Simulation summary

Crystal & Space group & System & Method & Remark & Result \\
\hline
gas-phase abstraction Ir(MeCp)(chd) + H → Ir(cyclo[C(CH2)CHCHCHCH])(chd) + H2 & - & chd: 1,3-cyclohexadiene & ωB97M-V//ωB97X-D3(BJ) & - & Eckart κ(T) for the highest transition state at T = 100 °C 4.5; Eckart κ(T) for the highest transition state at T = 200 °C 2.5; Eckart κ(T) for the highest transition state at T = 300 °C 1.8; Eckart κ(T) for the highest transition state at T = 400 °C 1.6 \\
β-Si$_{3}$N$_{4}$ & P6$_{3}$/m & Si-site Cr (Cr$_{Si}$), net spin moment: 2 μB for charge 0, 3 μB for charge -1 & HSE & such energies were too low in their lab check & E$_{em}$ for electron capture at q = 0 (vertical, if radiative) 2.34 eV; vertical defect-to-conduction-band transition energy, initial charge -1 4.08 eV; E$_{em}$ for hole capture at q = -1 (vertical, if radiative) 1.68 eV; E$_{opt}$ (vertical), hole photoionization to the valence band from charge 0 3.42 eV \\
α-quartz SiO$_{2}$ & - & As–S complex (As$_{Si}$–S$_{O}$), charge +1, atom: O with 1 Si at 1.68 Å and 1 As at 1.69 Å, 1.7 Å from the defect & r²SCAN & - & ground-state Bader charge of O -1.32 e; change in O Bader charge relative to the perfect crystal 0.30 e \\
RuCpEt(CO)2 adsorbed on bare Ru(0001) & - & associative (non-dissociative) adsorption at 0.99 nm⁻² & vdW-DF2 & the same calculation in r2SCAN+rVV10 missed its lab check; at best metastable, as a reacted form is lower in r2SCAN+rVV10 & ΔE$_{ads}$ (negative means binding) -1.11 eV \\
bare AlN(10-10) & - & band of the symmetric Si-C stretch of CH3 bonded to Si (mixed with the skeletal bend at Al bonded to four N; one mode per cell) at the reacting site after the step SiMe3(NMe2) → SiMe3* + NMe2*, 0.9 nm² cell & r2SCAN+rVV10 & not checked against measurements; the product may have lower forms & infrared intensity per cell for polarization perpendicular to the surface 9.2 km/mol \\
gas-phase reaction Ru(EtCp)Me(CO)2 + NH3 → RuMe(NH2)(CO)2 + EtCpH & - & - & ωB97M-V//PBE0-D3(BJ) & not checked against measurements & enthalpy change of the reaction at 298 K 224.5 kJ mol⁻¹; G(products) − G(reactants) at 298 K and 1 bar 209 kJ mol⁻¹; G(products) − G(reactants) at 500 K and 1 bar 198 kJ mol⁻¹; G(products) − G(reactants) at 700 K and 1 bar 188 kJ mol⁻¹ \\
gaseous CClBr⁺ & - & doublet, cation of: bromochloromethylene & ωB97X-D3(BJ) & - & ZPVE 0.133 eV \\
a-InGaZnO (In:Ga:Zn = 2:3:1) & - & In atom (bonded to 6 O; 3.66 Å from the defect) at interstitial H (charge -1; as H on metal; nearest metals Zn at 1.6 Å, Ga at 1.9 Å, Zn at 2.3 Å, Ga at 2.8 Å and Ga at 3.0 Å) & r²SCAN & such values missed their lab check, which had only other elements; a learned potential made the glass; usually not the lowest form at this charge; the sign means little, as η is near 1 & indium-115 quadrupolar coupling C_Q 223 MHz; η (EFG) 0.90 \\